Computed values

Within r2SCAN meta-GGA, LaNiCuSi2 (space group I-4m2) is found to have a formation energy of -0.69 eV per atom. Within r2SCAN meta-GGA, tetragonal NaLuZn$_{2}$F$_{8}$ (space group I422, #97) is found to have a formation energy of -3.22 eV per atom.